MgCd₂S₃ [Cmc2₁], (010) surface, 10.6 Å film by r2SCAN meta-GGA => surface energy 0.49 J/m2
HgGeS [P3m1], (112̄0) surface, 8.9 Å film by HSE06 hybrid DFT (remark: doubtful: it includes the strain energy of another functional's geometry) => surface energy 0.17 J/m2
OsSbTe [P21/c], (110) surface, 8.9 Å film by HSE06 hybrid DFT (remark: doubtful: it includes the strain energy of another functional's geometry) => surface energy 1.64 J/m2
AgF₂H [R3̄m], (112̄0) surface, 5.5 Å film by revTPSS (remark: doubtful: it includes the strain energy of another functional's geometry) => surface energy 0.15 J/m2
AuCuZn₂ [Pmmn], (100) surface, 6.6 Å film by r2SCAN meta-GGA => surface energy 0.99 J/m2
La₃NTeSe [P2₁/m], (010) surface, 8.4 Å film by SCAN+rVV10 (remark: doubtful: it includes the strain energy of another functional's geometry) => surface energy 0.95 J/m2
CsRbOsO₄ [I4̄], (100) surface, 16.6 Å film by DFT-LDA (remark: doubtful: it includes the strain energy of another functional's geometry) => surface energy 0.18 J/m2
TaMo₅ [P3̄m1], (101̄0) surface, 11.6 Å film by EAM (force field) => surface energy 2.49 J/m2
SrAg₂Al₂ [P4/nmm], (110) surface, 4.4 Å film by HSE06 hybrid DFT (remark: doubtful: it includes the strain energy of another functional's geometry) => surface energy 0.85 J/m2
V₇W₂Mo₂ [C2/m], (001) surface, 17.1 Å film by optPBE-vdW (remark: doubtful: it includes the strain energy of another functional's geometry) => surface energy 2.89 J/m2
Tm₂Ni₂Al [Immm], (010) surface, 5.3 Å film by PET-OMat-S (machine-learned potential) => surface energy 1.44 J/m2
HfIrGe [Pnma], (100) surface, 12.9 Å film by PET-OMAD-S (machine-learned potential) => surface energy 2.03 J/m2
RuCoGa₂ [Fm3̄m], (110) surface, 6.2 Å film by DFT (PBEsol) => surface energy 1.93 J/m2
K₂PdNiH₆ [P3̄m1], (112̄0) surface, 8.4 Å film by DFT (PBEsol) => surface energy 0.35 J/m2
BaMg₂AuAg [I4mm], (100) surface, 4.5 Å film by DFT (PBEsol) => surface energy 0.74 J/m2
copper(II) molybdate-III, (100) surface, 13.9 Å film by TM (remark: not the ground state; doubtful: it includes the strain energy of another functional's geometry) => surface energy 2.60 J/m2
beta-sodium azide, (101̄0) surface, 5.3 Å film by HSE06 hybrid DFT => surface energy 0.41 J/m2
Cs₂ThCl₆ [Fm3̄m], (111) surface, 12.3 Å film by MACE-MPA-0 (machine-learned potential) => surface energy 0.05 J/m2
CrPt₅ [P4/mmm], (110) surface, 7.7 Å film by DFT (PBEsol) (remark: doubtful) => surface energy 2.32 J/m2
BaAgSbSe₃ [P2₁/m], (010) surface, 4.2 Å film by optB88-vdW (remark: doubtful: it includes the strain energy of another functional's geometry) => surface energy 0.54 J/m2
MgCuSb [P63mc], (10-10) surface, 15.0 Å film by PET-OMat-S (machine-learned potential) => surface energy 0.80 J/m2
Na₃Ca₂BiO₆ [Fddd], (001) surface, 5.0 Å film by LAK (remark: doubtful: it includes the strain energy of another functional's geometry) => surface energy 1.16 J/m2
Mg₃Ru [I4/mmm], (100) surface, 10.2 Å film by HSE06 hybrid DFT (remark: doubtful: it includes the strain energy of another functional's geometry) => surface energy 1.07 J/m2
K₅CuSb₂ [R3̄m], (101̄0) surface, 5.1 Å film by r2SCAN meta-GGA => surface energy 0.31 J/m2
Ni₄Zn₃Ge [I4/mmm], (100) surface, 7.7 Å film by DFT-LDA (remark: doubtful: it includes the strain energy of another functional's geometry) => surface energy 2.21 J/m2
Sc₃ZnAl₂ [P4/mmm], (110) surface, 4.6 Å film by vdW-DF3-opt2 (remark: doubtful: it includes the strain energy of another functional's geometry) => surface energy 1.48 J/m2
ordered GaP₀.₇₅Sb₀.₂₅ [Cm], (010) surface, 5.9 Å film by HISS+SOC (remark: doubtful: it includes the strain energy of another functional's geometry) => surface energy 0.83 J/m2
Ti₂PtNiAl₂ [P6̄m2], (112̄0) surface, 8.7 Å film by r2SCAN+rVV10 => surface energy 2.24 J/m2
IrPtSn₄ [P4/mmm], (101) surface, 11.1 Å film by r2SCAN meta-GGA => surface energy 0.68 J/m2
FrHPo [Amm2], (010) surface, 12.5 Å film by HISS (remark: doubtful) => surface energy 0.17 J/m2
TiRhCu [I4mm], (110) surface, 8.9 Å film by r2SCAN meta-GGA => surface energy 1.97 J/m2
KRh2P2 [I4/mmm], (101) surface, 11.1 Å film by HSE06 hybrid DFT (remark: doubtful: it includes the strain energy of another functional's geometry) => surface energy 0.97 J/m2